Calculated properties

Compound & Space group & Theory & Remark & Highest zone-center phonon frequency [cm-1] \\
\hline
Ga2Al3As5 & Cm & PET-OMat-S (machine-learned potential) & without LO-TO splitting & 371 \\